[transition-state theory on rev-vdW-DF2//r²SCAN+rVV10] bare Ru(0001), reaction Ru(acac)2(CO)2 → Ru(acac)2(CO)* + CO* (Ru(acac)2(CO)2 = bis(acetylacetonato)dicarbonylruthenium) at a full inhibitor layer of butanethiol (bound by BuSH → C4H9S* + ½ H2; 5.7 per nm²), 1.57 nm² cell, gas at 10 Pa (remark: not checked against measurements; a surface atom is drawn up, over an unknown barrier; from a constrained structure, not a true saddle; the final products' energy is unknown; with estimated vibrations): log10 of the net rate per site in s⁻¹ at 150 °C, ignoring competing reactions = -69.1, log10 of the net rate per site in s⁻¹ at 250 °C, ignoring competing reactions = -56.6, log10 of the net rate per site in s⁻¹ at 350 °C, ignoring competing reactions = -48.0